dissociation of Rh(acac)3* into Rh(acac)2* and acac* on Rh(211) with 5.6 preadsorbed O atoms per nm², 1.78 nm² cell, acac: acetylacetonate; RPBE//rev-vdW-DF2 (remark: any barrier to entering the layer is left out; DFT didn't follow the whole path); energy of the activated complex relative to the reactant in the gas phase 2.41 eV
reaction Ru(acac)2(CO)2* → Ru(acac)2(CO)* + CO* on Ru(10-15) precovered with 4.1 CH3 per nm², 1.69 nm² cell, acac: acetylacetonate; r2SCAN+rVV10//rev-vdW-DF2 (remark: the same calculation in rev-vdW-DF2 missed its lab check on clean surfaces' barriers; any barrier to entering the layer is left out); energy of the activated complex relative to the reactant in the gas phase -3.00 eV